When tetragonal Mn2AuIn (space group P4/mmm, tetragonal) (+2% biaxial strain in the (110) plane, other dimensions held) is calculated with DFT (PBE), the computed bandgap energy is 0.0 eV.